Computed values

When La<sub>2</sub>MgPd<sub>3</sub>As<sub>4</sub> [P-4m2, tetragonal] is calculated with DFT-r2SCAN, the imaginary part of the interband dielectric function at 0.5 eV is 36, the imaginary part of the interband dielectric function at 0.75 eV is 18, the imaginary part of the interband dielectric function at 1 eV is 15, the imaginary part of the interband dielectric function at 1.25 eV is 14, the imaginary part of the interband dielectric function at 1.5 eV is 13 and the imaginary part of the interband dielectric function at 2 eV is 15. When Ir<sub>6</sub>Ga<sub>5</sub>Al [Immm, orthorhombic] is calculated with DFT-r2SCAN, the imaginary part of the interband dielectric function at 3 eV is 14 and the imaginary part of the interband dielectric function at 5 eV is 7.0. When Tl2AgAuTe2 [P-6m2] is calculated with r²SCAN+rVV10, the imaginary part of the interband dielectric function at 0.5 eV is 7.8, the imaginary part of the interband dielectric function at 0.75 eV is 5.8, the imaginary part of the interband dielectric function at 1 eV is 4.9, the imaginary part of the interband dielectric function at 1.25 eV is 4.6, the imaginary part of the interband dielectric function at 1.5 eV is 4.6 and the imaginary part of the interband dielectric function at 2 eV is 9.1. We ran DFT-r2SCAN on Ni<sub>9</sub>Zn<sub>2</sub>Ga [P4/mmm, tetragonal] and found that its imaginary part of the interband dielectric function at 3 eV is 8.9 and its imaginary part of the interband dielectric function at 5 eV is 7.2. We ran DFT-r2SCAN on Nb<sub>2</sub>WRh<sub>9</sub> [P4/mmm, tetragonal] and found that its imaginary part of the interband dielectric function at 3 eV is 35 and its imaginary part of the interband dielectric function at 5 eV is 8.5. When YMg<sub>4</sub>Rh<sub>2</sub> [P4<sub>2</sub>/mnm, tetragonal] is calculated with DFT-r2SCAN, the imaginary part of the interband dielectric function at 3 eV is 10 and the imaginary part of the interband dielectric function at 5 eV is 3.3. We ran DFT-r2SCAN on ordered Ta<sub>1.5</sub>Nb<sub>1.5</sub>Rh [Pmm2, orthorhombic] and found that its imaginary part of the interband dielectric function at 3 eV is 19 and its imaginary part of the interband dielectric function at 5 eV is 12. We ran r²SCAN+U on SrFeF6 [R-3m] and found that its imaginary part of the interband dielectric function at 3 eV is 0.57 and its imaginary part of the interband dielectric function at 5 eV is 1.7. We ran DFT-r2SCAN on Hf<sub>2</sub>Pt<sub>9</sub>Ga [P4/mmm, tetragonal] and found that its imaginary part of the interband dielectric function at 0.5 eV is 19, its imaginary part of the interband dielectric function at 0.75 eV is 25, its imaginary part of the interband dielectric function at 1 eV is 27, its imaginary part of the interband dielectric function at 1.25 eV is 19, its imaginary part of the interband dielectric function at 1.5 eV is 23 and its imaginary part of the interband dielectric function at 2 eV is 34. We ran DFT-r2SCAN on Hf<sub>3</sub>Re<sub>2</sub>Zn [P4/mmm, tetragonal] and found that its imaginary part of the interband dielectric function at 0.5 eV is 74, its imaginary part of the interband dielectric function at 0.75 eV is 28, its imaginary part of the interband dielectric function at 1 eV is 12, its imaginary part of the interband dielectric function at 1.25 eV is 10, its imaginary part of the interband dielectric function at 1.5 eV is 11 and its imaginary part of the interband dielectric function at 2 eV is 9.7. When Ti6RhP2 [P-62m] is calculated with DFT-r2SCAN, the imaginary part of the interband dielectric function at 3 eV is 17 and the imaginary part of the interband dielectric function at 5 eV is 8.5. We ran DFT-r2SCAN on CaAu<sub>5</sub>Zn [I-4m2, tetragonal] and found that its imaginary part of the interband dielectric function at 3 eV is 6.7 and its imaginary part of the interband dielectric function at 5 eV is 5.6. When SmAu3Al7 [R-3c] is calculated with DFT-r2SCAN, the imaginary part of the interband dielectric function at 3 eV is 22 and the imaginary part of the interband dielectric function at 5 eV is 7.1. When Ti<sub>5</sub>Rh<sub>6</sub>Pd [Immm, orthorhombic] is calculated with DFT-r2SCAN, the imaginary part of the interband dielectric function at 0.5 eV is 60, the imaginary part of the interband dielectric function at 0.75 eV is 42, the imaginary part of the interband dielectric function at 1 eV is 34, the imaginary part of the interband dielectric function at 1.25 eV is 34, the imaginary part of the interband dielectric function at 1.5 eV is 33 and the imaginary part of the interband dielectric function at 2 eV is 24. We ran DFT-r2SCAN on Ti2TaNi9 [P4/mmm] and found that its imaginary part of the interband dielectric function at 0.5 eV is 3.9, its imaginary part of the interband dielectric function at 0.75 eV is 9.1, its imaginary part of the interband dielectric function at 1 eV is 13, its imaginary part of the interband dielectric function at 1.25 eV is 35, its imaginary part of the interband dielectric function at 1.5 eV is 43 and its imaginary part of the interband dielectric function at 2 eV is 56. We ran DFT-r2SCAN on La<sub>2</sub>Rh<sub>4</sub>InGe<sub>3</sub> [P-4m2, tetragonal] and found that its imaginary part of the interband dielectric function at 3 eV is 12 and its imaginary part of the interband dielectric function at 5 eV is 8.4. We ran DFT-r2SCAN on LaIr2SnAs [P4/nmm] and found that its imaginary part of the interband dielectric function at 3 eV is 12 and its imaginary part of the interband dielectric function at 5 eV is 9.5. We ran DFT-r2SCAN on YHfPt<sub>4</sub>Ga<sub>2</sub> [P-6m2, hexagonal] and found that its imaginary part of the interband dielectric function at 3 eV is 12 and its imaginary part of the interband dielectric function at 5 eV is 8.1. When Y<sub>2</sub>HfZrAs<sub>4</sub> [P2/m, monoclinic] is calculated with DFT-r2SCAN, the imaginary part of the interband dielectric function at 0.5 eV is 11, the imaginary part of the interband dielectric function at 0.75 eV is 9.6, the imaginary part of the interband dielectric function at 1 eV is 7.6, the imaginary part of the interband dielectric function at 1.25 eV is 6.0, the imaginary part of the interband dielectric function at 1.5 eV is 6.2 and the imaginary part of the interband dielectric function at 2 eV is 7.9. We ran DFT-r2SCAN on YMnGe [Pnma, orthorhombic] and found that its imaginary part of the interband dielectric function at 3 eV is 12 and its imaginary part of the interband dielectric function at 5 eV is 9.2. We ran DFT-r2SCAN on La<sub>4</sub>Cu<sub>3</sub>Zn [Pmm2, orthorhombic] and found that its imaginary part of the interband dielectric function at 3 eV is 9.1 and its imaginary part of the interband dielectric function at 5 eV is 5.1. We ran DFT-r2SCAN on Ba<sub>2</sub>LaZn<sub>6</sub> [P6/mmm, hexagonal] and found that its imaginary part of the interband dielectric function at 3 eV is 6.1 and its imaginary part of the interband dielectric function at 5 eV is 4.7. We ran DFT-r2SCAN on ZrPd<sub>2</sub>Al<sub>5</sub> [I4/mmm, tetragonal] and found that its imaginary part of the interband dielectric function at 0.5 eV is 24, its imaginary part of the interband dielectric function at 0.75 eV is 20, its imaginary part of the interband dielectric function at 1 eV is 26, its imaginary part of the interband dielectric function at 1.25 eV is 28, its imaginary part of the interband dielectric function at 1.5 eV is 28 and its imaginary part of the interband dielectric function at 2 eV is 27. When TmAgPb [P-62m, hexagonal] is calculated with DFT-r2SCAN, the imaginary part of the interband dielectric function at 3 eV is 19 and the imaginary part of the interband dielectric function at 5 eV is 7.1. When V<sub>4</sub>MoCr<sub>3</sub> [Pmmm, orthorhombic] is calculated with DFT-r2SCAN, the imaginary part of the interband dielectric function at 0.5 eV is 69, the imaginary part of the interband dielectric function at 0.75 eV is 41, the imaginary part of the interband dielectric function at 1 eV is 27, the imaginary part of the interband dielectric function at 1.25 eV is 17, the imaginary part of the interband dielectric function at 1.5 eV is 18 and the imaginary part of the interband dielectric function at 2 eV is 29. When Zr3Ag2Zn [P4/mmm] is calculated with DFT-r2SCAN, the imaginary part of the interband dielectric function at 0.5 eV is 59, the imaginary part of the interband dielectric function at 0.75 eV is 55, the imaginary part of the interband dielectric function at 1 eV is 42, the imaginary part of the interband dielectric function at 1.25 eV is 31, the imaginary part of the interband dielectric function at 1.5 eV is 24 and the imaginary part of the interband dielectric function at 2 eV is 17. When SrPd2In [Pmma] is calculated with DFT-r2SCAN, the imaginary part of the interband dielectric function at 3 eV is 8.0 and the imaginary part of the interband dielectric function at 5 eV is 3.7. When Sc3Mo [Pnma] is calculated with DFT-r2SCAN, the imaginary part of the interband dielectric function at 0.5 eV is 54, the imaginary part of the interband dielectric function at 0.75 eV is 44, the imaginary part of the interband dielectric function at 1 eV is 43, the imaginary part of the interband dielectric function at 1.25 eV is 41, the imaginary part of the interband dielectric function at 1.5 eV is 38 and the imaginary part of the interband dielectric function at 2 eV is 29. We ran DFT-r2SCAN on Zr<sub>6</sub>RuN [P-1, triclinic] and found that its imaginary part of the interband dielectric function at 0.5 eV is 57, its imaginary part of the interband dielectric function at 0.75 eV is 43, its imaginary part of the interband dielectric function at 1 eV is 34, its imaginary part of the interband dielectric function at 1.25 eV is 31, its imaginary part of the interband dielectric function at 1.5 eV is 31 and its imaginary part of the interband dielectric function at 2 eV is 24. We ran DFT-r2SCAN on La<sub>3</sub>Ag<sub>2</sub>Zn [P4/mmm, tetragonal] and found that its imaginary part of the interband dielectric function at 3 eV is 7.2 and its imaginary part of the interband dielectric function at 5 eV is 5.4. We ran DFT-r2SCAN on Y<sub>2</sub>Ti<sub>2</sub>Si<sub>2</sub>C [I4/mmm, tetragonal] and found that its imaginary part of the interband dielectric function at 0.5 eV is 24, its imaginary part of the interband dielectric function at 0.75 eV is 20, its imaginary part of the interband dielectric function at 1 eV is 18, its imaginary part of the interband dielectric function at 1.25 eV is 22, its imaginary part of the interband dielectric function at 1.5 eV is 21 and its imaginary part of the interband dielectric function at 2 eV is 20. We ran DFT-r2SCAN on Zr5C3As2 [R-3m] and found that its imaginary part of the interband dielectric function at 3 eV is 13 and its imaginary part of the interband dielectric function at 5 eV is 8.9.